Q: What does ωB97M-V//ωB97X-D3(BJ) give for the gas-phase dissociative electron attachment e⁻ + MoCl2(NCMe) → MoCl2⁻ + MeCN (NCMe: acetonitrile) (remark: not checked against measurements)?
A: The 0 K thermochemical threshold energy is -0.78 eV.

Q: What does rev-vdW-DF2 give for the surface step C₂H₅* + O* → C₂H₄* + OH* on the (110) face of molybdenum?
A: The stretched C-H bond length in the TS geometry (bond breaking) is 1.67 Å, the length of the forming H-O bond in the transition state is 1.18 Å, the absolute value of the transition-state imaginary frequency, frozen slab is 1129 cm-1, the net Bader charge on the adsorbate in the activated complex is -1.43 e and the ZPE difference between transition state and initial state is -0.16 eV.

Task: estimate the TASK on r2SCAN+rVV10 geometries result for the non-centrosymmetric Pca2_1 polymorph of bulk HfO₂ (zero external stress) (remark: not checked against measurements).
Answer: calculated electronic band gap 5.82 eV

Q: What does PBE0-D3(BJ) give for the gas-phase reaction P(OiPr)3 + NH3 → P(NH2)(OiPr)2 + iPrOH?
A: The absolute value of the TS imaginary frequency is 130 cm-1, the TS N-H bond distance (cleaving bond) is 1.622 Å, the TS P-O bond distance (cleaving bond) is 1.972 Å, the O-H distance of the forming bond at the TS is 1.012 Å and the P-N distance of the forming bond at the TS is 1.894 Å.

Q: What does DFT-HSE06 give for polar orthorhombic HfO₂ (space group 29) with cation-site La at 6.25% and compensating O vacancies on 1.56% of the O sublattice (unstressed, disorder represented by a single Hf₃₀La₂O₆₃ quasirandom cell) (remark: not checked against measurements)?
A: The calculated electronic band gap (counting any defect levels) is 5.11 eV.

Q: What does DD-r2SCAN give for interstitial potassium in α-quartz silica (total spin moment of 0 μB in the +1 charge state and 1 μB in the 0 charge state) (remark: one charge is never the lowest (negative U))?
A: The (0/+) level relative to the valence band maximum is 9.32 eV and the (0/+) level's depth below the conduction band minimum is 1.26 eV.

Q: What does scalar-relativistic Hartree-Fock give for a pair of neutral Ar and Mo atoms in vacuum (lowest-energy state found, zero impact parameter, as a function of c.m. collision energy) (remark: not checked against measurements)?
A: The classical turning point at 1000 eV is 0.558 Å and the classical turning point at 3000 eV is 0.3813 Å.

Q: What does DFT-PBEsol give for the (33-62) twin in WC-type TaN (remark: not checked against measurements)?
A: The GB energy is 2.898 J m-2.

Task: estimate the r2SCAN+rVV10 result for (Y_Hf, V_O) defect pair at the 180° domain wall parallel to (100) in the polar orthorhombic Pca2₁ phase of HfO₂ (tetragonal mode preserved across the wall, polar layers in registry, q = +1, defect pair at (0, 0, 0) and (0.25, -0.25, -0.25) in the nonpolar parent cell, 3-fold coordinated O site, one pair per 51 Å² of wall).
Answer: d_min(Y) at the lowest-energy domain-wall site 2.16 Å, Y Bader charge at the energetically favored wall site 2.24 e, shortest bond length of Y in the energetically favored domain 2.18 Å and Bader charge of Y in its preferred domain 2.22 e

Task: estimate the RPBE//rev-vdW-DF2 result for the fragmentation of adsorbed CHOH into CH and OH adspecies on Al-terminated RuAl(100) (remark: not checked against measurements).
Answer: ΔEr (each adsorbed species calculated separately) -1.52 eV

Task: estimate the RPBE result for the fcc rhodium (111) junction with a 7-atomic-plane Ti-terminated rock-salt TiN(111) liner (lowest layer named first, shared in-plane supercell holding 9:7:9 surface cells, peak strain 1.2%, angle between close-packed rows across the lower interface 19°, across the upper 19°, metal on the two sides in twinned orientations) (remark: the same calculation in r2SCAN missed its lab check; an idealized interface).
Answer: adhesion strength as work of adhesion, TiN to overlying Rh 4.67 J m-2

Q: What does rev-vdW-DF2 give for C₂H₅* dissociation into CH₃* and CH₂* on the Si/Ti-terminated Ti₅Si₃(0001) surface (remark: this method missed its lab check; the program warned about an electronic state)?
A: The activation energy (Ea) relative to the adsorbed reactant state is 1.21 eV.

Task: estimate the rev-vdW-DF2 result for adsorbed atomic F on Si-terminated TaSi₂(10-12).
Answer: shortest F-Si distance (adsorbate F, surface Si) 1.63 Å

Q: What does HSE06 ΔSCF on r2SCAN geometries give for a pair made of an aluminum-for-titanium substitution and a fluorine-for-oxygen substitution in anatase titanium dioxide (charge 0, atom: Ti with 5 O at 1.83 to 1.98 Å and 1 F at 2.09 Å, 2.1 Å from the defect) (remark: such values missed their lab check, which had only other elements)?
A: The Ti 2p core-level binding energy shift from the defect-free crystal is 0.03 eV.

Q: What does HSE06 on r2SCAN+rVV10 geometries give for polar orthorhombic HfO₂ (space group 29) with cation-site Sc at 6.25% and compensating O vacancies on 1.56% of the O sublattice ((001) film, -2% epitaxial strain, one Hf₃₀Sc₂O₆₃ SQS supercell) (remark: not checked against measurements)?
A: The calculated electronic band gap (counting any defect levels) is 5.02 eV.

Q: What does LC-ωPBE-D3(BJ)/SMD//B3LYP-D4 with no outer waters and a literature proton hydration energy give for the aqueous equilibrium [Cr(OH)3(H2O)3] ⇌ [Cr(OH)4(H2O)2]⁻ + H⁺ (remark: the same calculation in ωB97M-V/SMD missed its lab check; the method's mean absolute error on like measurements is 4.1 log units)?
A: The pKa value at 25 °C is 13.0.

Task: estimate the DFT-r2SCAN result for an O atom (bonded to 4 Ga; to 3 Ga without the defect; 3.56 Å from the defect) at an O vacancy holding two H (charge +2; as one H on metal and a hydroxyl; the missing O was bonded to 3 Ga; nearest metals Ga at 1.8 Å, Ga at 1.8 Å, Ga at 2.6 Å, Ga at 3.1 Å and Ga at 3.5 Å) in amorphous Ga2O3 (remark: not checked against measurements; a learned potential made the glass; without the cell's charged background, about 0.2 eV higher per unit of positive charge; with the core hole its sign may differ).
Answer: initial-state O 1s binding energy relative to the average for oxygen in the defect-free film 0.98 eV and change in the atom's initial-state O 1s binding energy on introducing the defect 0.89 eV

Q: What does r2SCAN+rVV10//rev-vdW-DF2 give for the reaction Ru(acac)2(CO)2(g) + 8 O2(g) → Ru(s) + 10 CO2(g) + 2 CO(g) + 7 H2(g) (acac: acetylacetonate) (remark: this method missed its lab check, putting depositions too far uphill)?
A: The reaction energy without zero-point or thermal corrections is -26.56 eV, the ΔG_rxn (200 °C, each gas at 1 bar) is -33.80 eV, the ΔG_rxn (300 °C, each gas at 1 bar) is -35.04 eV and the ΔG_rxn (400 °C, each gas at 1 bar) is -36.29 eV.

Task: estimate the rev-vdW-DF2 result for As-doped W(100) (one substitutional dopant, site 1.5 Å below the surface) (As moves off-site on relaxation) (remark: this method missed its lab check on pure metals; metastable, as the impurity lies over 1 eV lower away from the site).
Answer: reaction energy of As-for-W substitution by AsH₃ gas, with 3/2 H₂(g) and solid W as by-products 0.40 eV and solute segregation energy (zero at the corresponding site 4.6 Å deep, negative where this site is more stable) -0.86 eV

Q: What does RPBE on r2SCAN geometries give for the deformation-type intrinsic stacking fault (I2) on (0001) in zirconium [P6₃/mmc, hexagonal] (εzz = +3% (z ∥ plane normal), enthalpy at the corresponding fixed σzz) (remark: not checked against measurements)?
A: The planar fault energy is 215 mJ/m².

Task: estimate the r2SCAN-D4//ωB97X-D3(BJ) result for the gas-phase dissociation Zr(OMe)4(CO) → Zr(OMe)3(CO) + OCH3 (remark: not checked against measurements).
Answer: bond dissociation energy at 0 K 3.94 eV

Q: What does scalar-relativistic PBE0 give for an isolated pair of neutral V and Br atoms (lowest electronic state found, head-on collision, by centre-of-mass energy) (remark: not checked against measurements)?
A: The classical turning point at 1 eV is 1.756 Å, the classical turning point at 3 eV is 1.686 Å, the classical turning point at 10 eV is 1.527 Å, the classical turning point at 30 eV is 1.308 Å, the classical turning point at 100 eV is 1.036 Å and the classical turning point at 300 eV is 0.795 Å.

Task: estimate the DFT-r2SCAN result for wurtzite AlN with Mg on 16.7% of the cation sites and Ti on 16.7% of the cation sites ((0001) film at +2% biaxial strain, one quasi-random Al32Mg8Ti8N48 cell) (remark: not checked against measurements).
Answer: longitudinal acoustic velocity along c (open circuit) 8.83 km/s

Task: estimate the rev-vdW-DF2 result for the band of the skeletal bend at N bonded to two C and Hf (mixed with the skeletal bend at Hf bonded to three N and Si; Hf-N stretch of N bonded to two C and Hf; the lower in wavenumber of 2 such; one mode per cell) at the reacting site after the step Si-H* + Hf(NEtMe)4 → Si-Hf(NEtMe)3* + HNEtMe on Si(100)-(2×1), with one H on each dimer atom (1.2 nm² cell) (remark: not checked against measurements; the product may have lower forms).
Answer: IIR per cell (E ⊥ surface) 1.5 km/mol

Task: estimate the B2GP-PLYP-D3(BJ)//ωB97X-D3(BJ) result for the gas-phase dissociative electron attachment e⁻ + ZrCl2(OH)2 → ZrCl(OH)2⁻ + Cl (remark: not checked against measurements).
Answer: 0 K thermochemical threshold energy 4.45 eV

Q: What does rev-vdW-DF2//r2SCAN+rVV10 give for the reaction C2H3O2* + H2 → AcOH + H* at a full inhibitor layer of acetic acid (bound by AcOH + OH* → C2H3O2* + H2O; 5.6 per nm²) on Cu native-oxide surrogate, Cu₂O(100) with 5.6 bridging OH per square nanometer (1.43 nm² supercell) (remark: r2SCAN+rVV10 missed its lab check on layers' densities and losses; the reference surface relaxed to a lower form)?
A: The E(separated products) − E(separated reactants) is 0.42 eV.

Task: estimate the r2SCAN with spin–orbit coupling + Boltzmann transport with a constant relaxation time result for cubic YSn₃ (r2SCAN lattice parameters and atomic positions) (remark: the same calculation in r2SCAN missed its lab check on Hall coefficients for a constant mean free path; the mean Hall coefficient's sign depends on the scattering that is assumed).
Answer: ordinary RH at 295 K (low-field limit, negative if electron-like) 0.527 ×10⁻¹⁰ m³/C

Q: What does PBE0-D3(BJ)//ωB97X-D3(BJ) give for gaseous PBr3 (name: phosphorus tribromide) (remark: not checked against measurements)?
A: The adiabatic IP is 9.18 eV, the vertical electron affinity (VEA) is 0.41 eV, the adiabatic EA is 1.75 eV and the VDE of the anion is 3.56 eV.

Q: What does DFT-r2SCAN give for RhAl (CsCl prototype), Σ3 (112)[1-10] symmetric tilt grain boundary, S on Rh site (most open Rh substitutional site, solute coverage 1/0.87 nm⁻²) (remark: not checked against measurements)?
A: The segregation energy from substitutional solution in the RhAl bulk (negative when the solute is bound) is -1.08 eV.

Task: estimate the ωB97M-V/SMD//B3LYP-D4 with no outer waters result for the aqueous conversion of [Zn(NH3)2(H2O)4]²⁺ (octahedral, singlet) to [Zn(NH3)2(H2O)2]²⁺ (tetrahedral, singlet) (balanced by liquid water) (remark: not checked against measurements).
Answer: ΔG° at 25 °C -2.7 kJ/mol

Q: What does r2SCAN+rVV10 give for one Ne atom in amorphous SiOCN with 11% H (modelled as Si40O40N18C10H14) (at one cell's lowest site, centred 2.88 Å from the nearest atom of the undisturbed glass, closest contact Ne to H 2.87 Å, at rest) (remark: the glass is a bond-switching model)?
A: The net charge on the Ne atom by Bader partitioning is -0.01 e, the Δr_max of the host atoms is 0.05 Å and the deformation energy of the glass is 0.00 eV.

Task: estimate the transition-state theory on RPBE//r2SCAN+rVV10 result for the etch step HCl(g) → Cl (on 2 Ni) + H (on 1 Si) (HCl breaking its H-Cl bond) on uncovered (010) face of NiSi in the Pnma axis convention where b is the smallest lattice constant (1.13 nm² surface cell) (remark: not checked against measurements; the surface is metastable, as it has a lower form).
Answer: log10(rate/s⁻¹) per free site, from the gas at 1 Torr and 600 °C 2.3